Simulation summary

compound & symmetry & theory & mixing enthalpy with respect to I-42d ZnCN$_2$ and I-42d MgCN$_2$ [meV atom⁻¹] \\
\hline
MgZnC2N4 & I212121 & DFT-PBEsol & 0.754 \\